With PBEsol, we obtain for cubic Ru in Fm-3m (under [100] uniaxial tensile stress) (remark: not checked against measurements; in r2SCAN an instability sets in before the peak) an engineering strain corresponding to the ideal tensile strength of 22.5 %.
With LAK on r²SCAN geometries, we obtain for an O atom (bonded to 2 In and 1 Ga at 1.85 to 2.06 Å) in low-density a-InGaZnO$_4$ model with ρ = 5.53 g·cm⁻³ (no defects, quench #5) (remark: such values missed their lab check; a learned potential made the glass) a ¹⁷O QCC (C_Q) of 3.77 MHz.
With rev-vdW-DF2, we obtain for B migration at Cu(111) (toward the bulk) (2.0 × 10¹⁴ B atoms/cm², migration from the most favorable site no deeper than 2.15 Å to the most favorable one 2.15–4.3 Å deep) (remark: not checked against measurements) an overall activation barrier E$_a$ (not ZPE-corrected) of 1.27 eV, a ΔE$_{ZPE}$ (transition state minus initial state) of -0.03 eV and a pre-exponential factor at 300 °C of 8.1e+12 s⁻¹.
Calculations on the point defect $\mathrm{Fe_{Si}}$ in low quartz (SiO$_2$) (ground-state configuration in each charge state) with HSE06 (remark: not checked against measurements) yield a charge-state +1 relaxation volume, Fermi level pinned to the valence band edge of -5.0 Å³ and a charge-state +1 relaxation volume, Fermi level pinned to the conduction band edge of 11.8 Å³.
With RPBE//r²SCAN+rVV10, we obtain for the reaction MoCl5 → MoCl4* + Cl* (dissociative adsorption) on m-HfO$_2$(-111) (clean) (surface cell area 1.31 nm²) (remark: not checked against measurements) a reactant adsorption energy (negative if bound) of -1.28 eV and a product energy referenced to the separated reactants of -1.24 eV.
Calculations on Cl at the Σ17 (530)[001] symmetric tilt grain boundary in bcc Mo (substituting for Mo, 1.15 solute atoms per nm²) with r2SCAN yield a d$_{min}$(Cl-Mo) of 2.40 angstrom, a Cl solute Bader net charge of -0.84 e and a GB expansion along the plane normal, referenced to the clean GB of 0.00 angstrom.
With HSE06 on r²SCAN geometries, we obtain for interstitial Co at the 30° Shockley partial in Si in Fd-3m (Burgers vector 1/6⟨112⟩, line along ⟨110⟩, glide plane (111), core structure: glide set, with its core atoms paired along the line, one defect per 15.4 Å of line) (remark: not checked against measurements) a stable q (core site, E$_F$ − E$_V$ = E$_g$/2) of 1 e, a most stable charge state in the bulk with the Fermi level at mid-gap of 1 e, a (+1/0) transition level above the bulk valence band maximum for the defect at the dislocation core of 0.67 eV and a +1/0 charge-state transition energy in the bulk crystal, away from the dislocation, referenced to the bulk valence band edge of 1.13 eV.
With transition-state theory on rev-vdW-DF2//r²SCAN+rVV10, we obtain for tricarbonyl(cycloheptatriene)molybdenum adsorbed on a full inhibitor layer of acetylacetone (enol) (bound by Hacac + OH* → C5H7O2* + H2O; 3.6 per nm²), less one molecule per cell, on amorphous Al$_2$O$_3$ with 7.2×10¹⁴ OH/cm² (at a gas pressure of 10 Pa, in a 1.11 nm² simulation cell) (remark: not checked against measurements; one patch of a glass that a learned potential made; the slab has a lower form; with estimated vibrations) a log10 θ$_{eq}$ of the intact molecule at 250 °C, neglecting reactions of -8.9.
With scalar-relativistic PBE0, we obtain for an isolated system of one neutral iron atom and one neutral molybdenum atom (lowest state found, E(AB) − E(A) − E(B)) (remark: not checked against measurements) an energy relative to the separated atoms at R = 1.2 Å of 32.36 eV, an energy relative to the separated atoms at R = 1.3 Å of 17.75 eV, an energy relative to the separated atoms at R = 1.4 Å of 9.343 eV, an energy relative to the separated atoms at R = 1.5 Å of 4.761 eV, an energy relative to the separated atoms at R = 1.6 Å of 2.464 eV and an energy relative to the separated atoms at R = 1.8 Å of 0.887 eV.
With RPBE on r²SCAN+rVV10 geometries, we obtain for a short-circuited Ru(0001)/wurtzite Al$_{0.86}$Sc$_{0.14}$N(0001)/Ru(0001) capacitor (thickness: 8 cation planes, alloy ordering: zigzag chains of the minority cation, electrodes: hcp Ru strained to the film, model: abrupt, single-domain) (remark: the same calculation in r2SCAN+rVV10 missed its lab check; includes any change in the interface's bonding) a switching-induced shift of the electron injection barrier (P away from minus toward the electrode) of -0.32 eV.
With B2GP-PLYP-D3(BJ)//ωB97X-D3(BJ), we obtain for the gas-phase dissociation Ir(hfac)(CO) → Ir(CO) + hfac (hfac: hexafluoroacetylacetonato) (remark: not checked against measurements) a bond strength (BDE, 0 K) of 3.90 eV.
Calculations on the gas-phase dissociation GaCl(OiPr)⁺ → Ga(OiPr) + Cl⁺ with ωB97M-V//ωB97X-D3(BJ) (remark: not checked against measurements; the ion is at best metastable) yield a fragmentation energy at 0 K of 7.66 eV.
With B2GP-PLYP-D3(BJ)//ωB97X-D3(BJ), we obtain for the gas-phase ion-pair formation e⁻ + CrO2HEt → CrO2H⁻ + C2H5⁺ + e⁻ (remark: not checked against measurements; the double hybrid and the other functionals disagree) a 0 K thermochemical limit for the reaction of 8.82 eV.
With RPBE//r²SCAN+rVV10, we obtain for the reaction HBr(g) → HBr(surface, split or whole) on rearranged bare (010)-oriented beta-Ga$_2$O$_3$ surface that has adsorbed 10.2 × 10¹⁴ HBr molecules/cm² (surface unit cell of 1.37 nm²) (remark: not checked against measurements; a rebuilt layer, which a real surface needn't reach) a mean energy of reaction for building up this coverage from zero of -0.96 eV and a coverage-averaged reaction energy, 7.3 nm⁻² → this coverage of -0.43 eV.
Calculations on the reaction [C2H3O2]* + Mo(NtBu)2(NMe2)2 → NMe2* + [C2H3O2]Mo(NtBu)2(NMe2) (Mo(NtBu)2(NMe2)2 = bis(tert-butylimido)bis(dimethylamido)molybdenum) at a full inhibitor layer of acetic acid (bound by AcOH + NH2* → C2H3O2* + NH3; 4.3 per nm²) on amorphous Si3N4 with 4.3 NH2 and 4.3 NH per nm² (1.16 nm² cell) with optB88-vdW//r²SCAN+rVV10 (remark: not checked against measurements; an unconfirmed saddle; crowded by its periodic images; its edge-sharing tetrahedra may be unusually reactive; one patch of a glass that a learned potential made; other bonds change too; the slab has a lower form) yield a ΔE‡ (from the adsorbed state) of 2.34 eV.
With RPBE//rev-vdW-DF2, we obtain for cyclo[CH(SiH$_3$)CHCHCHCH]* ⟶ (Cp)* + SiH$_3$* on CoSi(100) with mixed Co/Si termination (remark: not checked against measurements) a surface reaction energy ΔE, each adsorbate in its own cell of -0.24 eV.
With ωB97M-V//ωB97X-D3(BJ), we obtain for the polar dissociation of an isolated IrCl2(NH2) molecule to IrCl(NH2)⁺ and Cl⁻ by electron impact (remark: not checked against measurements) a 0 K thermochemical limit for the reaction of 8.31 eV.
With r²SCAN+rVV10, we obtain for In_3/Gr (energetically preferred flat adsorption geometry) a shortest In-In bond length in the cluster of 3.09 angstrom, a nearest-neighbor distance to a surface C atom of 2.94 angstrom, a net atomic charge summed over the cluster, Bader method of 0.68 e, a Hirshfeld-partitioned net spin moment on the supported cluster of 1.5 μB and an adhesion energy of the cluster to the support, without cluster relaxation energy (positive = attractive) of 0.68 eV.
With ωB97X-D3(BJ), we obtain for gaseous Fe(CO)3(CNMe)⁺ (doublet, cation of: tricarbonyl(methyl isocyanide)iron) (remark: a ground state's spin is unsure) a zero point energy (ZPE) of 2.003 eV.